Calculated properties

Calculations on C on Si's site in beta-Si3N4 [P63/m] (charge -1, spin 1/2, about C1 symmetry, nucleus: Si with 4 N at 1.72 to 1.77 Å, 3.0 Å from the atom with the most spin) with DFT-HSE06 (remark: this charge is never the stable one; the isotropic part lacks core polarization) yield an isotropic ²⁹Si hyperfine coupling a of -75.5 MHz and an axial ²⁹Si hyperfine coupling b (A∥ = a + 2b) of -4.13 MHz.
With DFT-HSE06, we obtain for a vacancy of Si in Si2N2O [Cmc21] (charge -1, spin 1/2, about C1 symmetry, nucleus: Si with 1 O at 1.63 Å and 3 N at 1.71 to 1.74 Å, 1.71 Å from the atom with the most spin, the lower in isotropic coupling's size of 2 such) (remark: this charge is never the stable one; the isotropic part lacks core polarization) an isotropic ²⁹Si hyperfine coupling a of 30.9 MHz and an axial ²⁹Si hyperfine coupling b (A∥ = a + 2b) of -1.16 MHz.
With r2SCAN on HSE06 geometries, we obtain for Zn on Si's site in diamond cubic Si [Fd-3m] (charge 0, spin 1, about C3v symmetry, nucleus: Si with 3 Si at 2.33 to 2.35 Å and 1 Zn at 2.45 Å, 2.45 Å from the atom with the most spin, mean of 3 alike) (remark: the ground state is unsure; sensitive to the k-mesh; the isotropic part lacks core polarization) an isotropic ²⁹Si hyperfine coupling a of -38.7 MHz and an axial ²⁹Si hyperfine coupling b (A∥ = a + 2b) of -12.6 MHz.
With PBEsol on HSE06 geometries, we obtain for substitutional antimony on the silicon site in alpha-quartz silicon(IV) oxide [P3221] (charge 0, spin 1/2, about C1 symmetry, nucleus: Si with 4 O at 1.61 to 1.62 Å, 3.34 Å from the atom with the most spin) (remark: the isotropic part lacks core polarization) an isotropic ²⁹Si hyperfine coupling a of -17.0 MHz and an axial ²⁹Si hyperfine coupling b (A∥ = a + 2b) of -1.08 MHz.
With PBEsol on HSE06 geometries, we obtain for interstitial Si in 4H-SiC [P63mc] (4H polytype, charge -1, spin 1/2, about C1 symmetry, nucleus: Si with 4 C at 1.83 to 1.90 Å, 2.76 Å from the atom with the most spin) (remark: this charge is never the stable one; the isotropic part lacks core polarization) an isotropic ²⁹Si hyperfine coupling a of -22.4 MHz and an axial ²⁹Si hyperfine coupling b (A∥ = a + 2b) of -1.36 MHz.